DFT results

copper (Fm-3m, cubic), pair of substitutional tungsten (replacing copper) and interstitial boron atoms, periodic simulation cell of 108 sites
functional: r2SCAN meta-GGA
remark: not checked against measurements; the lone B has another site of nearly the same energy
binding energy of the lowest-energy configuration found (positive = attractive): 0.578 eV

CH3CO* dissociation to CH3C* + O* at the (111) surface of platinum
functional: RPBE//rev-vdW-DF2
remark: not checked against measurements
reaction energy for separately adsorbed reactants and products: 0.54 eV

InGaZnO4 (P2/m), Mg on Zn's site, Ga and Zn ordered in rows, charge 0, Cs symmetry, atom: the defect's Mg, with 5 O as neighbours
functional: HSE06 at r²SCAN's lattice
highest local vibrational mode (LVM) frequency with only this atom allowed to move: 403 cm-1

a 3-atom W cluster on α-cristobalite SiO2(101) with 4.9 NH2 per nm²
functional: r²SCAN+rVV10
remark: the surface is metastable, as it has a lower form; this method missed its lab check; reactions weren't searched for, so a lower one may exist
energy of the surface-bond-breaking configuration relative to the lowest-energy intact configuration: -0.51 eV

Zn-Ta co-doped wurtzite AlN with 16.7% Zn and 8.33% Ta on the cation sites, 0 GPa, one Al36Zn8Ta4N48 quasirandom supercell, spatially uniform +P to −P switching through P6_3/mmc
functional: HSE06 on r²SCAN+rVV10 geometries
remark: not checked against measurements
ΔEsw (switching barrier): 201.6 meV per formula unit

clean tungsten (110) surface, MoCl5 adsorbed on a full inhibitor layer of C6H6 (bound by C6H6 → C6H5* + ½ H2; 2.7 per nm²), 1.48 nm² supercell
functional: rev-vdW-DF2//r²SCAN+rVV10
remark: not checked against measurements; it binds more strongly between the inhibitors; the adsorbed precursor is ionized, so this holds only at about one per cell
adsorption energy for molecular (undissociated) adsorption, negative if favourable: -1.44 eV

the gas-phase reaction In(OMe) → In + OMe
functional: a collision-limit estimate on CCSD(T)//PBE0-D3(BJ)
remark: not checked against measurements; spin-orbit coupling is treated only roughly
maximum possible log10 k∞ at 200 °C, k∞ in s⁻¹: -21.5
maximum possible log10 k∞ at 300 °C, k∞ in s⁻¹: -15.0
maximum possible log10 k∞ at 400 °C, k∞ in s⁻¹: -10.4

wurtzite AlN doped with 8.33% Lu on the cation sites, (0001)-oriented film at -3% biaxial strain, single Al44Lu4N48 special quasirandom structure
functional: DFT (PBEsol)
remark: not checked against measurements
a-axis length: 3.070 angstrom
unit-cell parameter c: 5.123 angstrom